crystal; case; method; remark; result
Si0.5Ge0.5(100)-(2×1), with one Cl on each dimer atom; "etch step (*Si)2GeCl2 → the surface without it + GeCl2(g) (GeCl2 leaving; once the site has reacted with 1 HCl), at the Ge that starts bonded to Cl at 2.17, Cl at 2.19, Si at 2.41 and Si at 2.43 Å, whose 2.43 Å bond breaks, whose 2.41 Å bond breaks, 1.22 nm² cell"; r2SCAN+rVV10; "includes the strain of a crowded layer; one random arrangement of the alloy"; change in the cell's outward dipole (after the step, with any gaseous product gone, from the surface before the step) 0.07 e Å
α-cristobalite SiO2(101) with 4.9 single silanols per nm²; "reaction In-O-H* + SiMe3(NMe2) → In-O-SiMe3* + HNMe2 (next cycle's ligand exchange; following O-H* + InMe3 → O-InMe2* + CH4 and then O-InMe2* + H2O → O-InMe(OH)* + CH4 and then O-InMe(OH)* + H2O → O-In(OH)2* + CH4; the grafted In is bonded to one O and one OH of the surface), 1.63 nm² cell"; r2SCAN+rVV10; "the saddle covers only a later part of the step; the starting surface has a lower form"; change in the cell's outward dipole (at the transition state, from the surface before the step) 0.10 e Å
H/Si(111) at a coverage of one H on every top-layer Si atom; etch step (*Si)GeH2Cl + H(g) → *Si• + GeH3Cl(g) (H• breaking the last Ge-Si back bond, from the Ge side), 1.15 nm² slab model; r2SCAN+rVV10; -; change in the cell's outward dipole (after the step, with any gaseous product gone, from the surface before the step) 0.18 e Å
β-Si3N4(0001) functionalized with 6.0 NH2 and 6.0 NH per square nanometer; "reaction Al-N-H* + TaCl5 → Al-N-TaCl4* + HCl (next cycle's ligand exchange; following N-H* + AlMe3 → N-AlMe2* + CH4 and then N-AlMe2* + NH3 → N-AlMe(NH2)* + CH4 and then N-AlMe(NH2)* + NH3 → N-Al(NH2)2* + CH4; the grafted Al is bonded to one N and two NH2 of the surface), lateral cell size 1.50 nm²"; r2SCAN+rVV10; -; change in the cell's outward dipole (after the step, with any gaseous product gone, from the surface before the step) -1.08 e Å
α-Al2O3(0001) hydroxylated to 15.3 bridging OH/nm²; reaction O-H* + SiMeCl3 → O-SiMeCl2* + HCl (first ligand exchange), lateral cell size 1.37 nm²; r2SCAN+rVV10; -; change in the cell's outward dipole (after the step, with any gaseous product gone, from the surface before the step) -0.35 e Å
(2×1)-reconstructed Ge(100) surface with each dimer atom capped by a single I; etch step (*Ge)2(*GeI)GeI + HI(g) → (*Ge)(*GeI)GeI2 + *GeH (HI breaking the Ge-Ge back bond), 1.28 nm² slab model; r2SCAN+rVV10; -; "change in the cell's outward dipole (at the transition state, from the surface before the step) 0.00 e Å; Hirshfeld charge of the reacting I atom (at the transition state) 0.11 e; Hirshfeld charge of the reacting H atom (at the transition state) -0.03 e; change in the cell's outward dipole (with the products adsorbed, from the surface before the step) 0.00 e Å"